r²SCAN run on HfNi2ZnSb2 in I-42d finished: nearest-neighbour Hf–Ni distance = 2.59 Å, nearest-neighbour Ni–Sb distance = 2.59 Å, nearest-neighbour Ni–Zn distance = 2.61 Å
r²SCAN run on Ba3In2OsO9 (barium indium osmium oxide) in Immm finished: nearest-neighbour Os–O distance = 1.91 Å, nearest-neighbour In–O distance = 2.01 Å, nearest-neighbour Ba–O distance = 2.83 Å
r²SCAN run on BaCaCuF6 (barium calcium copper fluoride) in Imma finished: nearest-neighbour Cu–F distance = 1.93 Å, nearest-neighbour Ca–F distance = 2.25 Å, nearest-neighbour Ba–F distance = 2.70 Å
r²SCAN run on Mn2FeZnC (manganese iron zinc carbide) in P4/mmm finished: nearest-neighbour Fe–C distance = 1.88 Å, nearest-neighbour Mn–C distance = 1.99 Å, nearest-neighbour Mn–Zn distance = 2.74 Å
r²SCAN run on intermetallic FePt3 in I4/mmm finished: nearest-neighbour Fe–Pt distance = 2.75 Å, shortest Pt–Pt distance = 2.75 Å
r²SCAN run on Ca2B5O9Br in Pnn2 finished: nearest-neighbour B–O distance = 1.36 Å, nearest-neighbour Ca–O distance = 2.38 Å, nearest-neighbour Ca–Br distance = 2.90 Å
r²SCAN run on Sr11Re4O24 (strontium rhenium oxide) in I41/a finished: nearest-neighbour Re–O distance = 1.86 Å, nearest-neighbour Sr–O distance = 2.37 Å
r²SCAN run on Ta2Cu3Ge (tantalum copper germanide) in P63/mmc finished: shortest Cu–Cu distance = 2.38 Å, nearest-neighbour Cu–Ge distance = 2.46 Å, nearest-neighbour Ta–Cu distance = 2.83 Å